{"compound": "Pt-Ni compound PtNi3", "space_group": "Cmmm", "method": "GGA-PBE", "total magnetic moment per atom [μB/atom]": 0.55, "expt.": "Ni0.75Pt0.25 (alloy): saturation moment per atom = 0.44 μB"}